Simulation summary

[HSE06] (001) Rb2SbF5 surface [Cmcm, #63], 16.9 Å slab: γ_surf = 0.23 J/m²
[r2SCAN] (10-10) Y2RuIn3 surface [P63/mmc, #194], 10.0 Å slab: γ_surf = 1.04 J/m²
[PBEsol] (100) ordered In0.2Al0.8As0.6Sb0.4 surface [C2, #5], 18.8 Å slab: γ_surf = 1.06 J/m²
[HSE03] Rb2PbO3 [Pnma], (100) surface, 9.1 Å film (remark: doubtful: it includes the strain energy of another functional's geometry): γ_surf = 0.93 J/m²
[PET-OMat-S (machine-learned potential)] (100) VAu surface [P21/m, #11], 5.5 Å slab: γ_surf = 1.16 J/m²
[PBEsol] ZrAu2Ga [Fm-3m], (110) surface, 4.6 Å film: γ_surf = 1.18 J/m²
[HSE06] (100) IrGeSe surface [P21, #4], 11.2 Å slab (remark: doubtful: it includes the strain energy of another functional's geometry): γ_surf = 0.98 J/m²
[HSE06] (10-10) Ti2Ru3Ga surface [P-3m1, #164], 11.1 Å slab (remark: doubtful: it includes the strain energy of another functional's geometry): γ_surf = 2.82 J/m²
[HSE06] (100) BiVO4 surface [C2, #5], 9.5 Å slab: γ_surf = 0.35 J/m²
[r2SCAN] (100) HfCoSi3 surface [Cmmm, #65], 7.6 Å slab: γ_surf = 1.93 J/m²
[HSE06] (101) LaSc5Rh4 surface [P4/mmm, #123], 12.6 Å slab (remark: doubtful: it includes the strain energy of another functional's geometry): γ_surf = 1.71 J/m²
[MACE-MPA-0 (machine-learned potential)] (010) TaVGe surface [Pnma, #62], 6.8 Å slab: γ_surf = 2.24 J/m²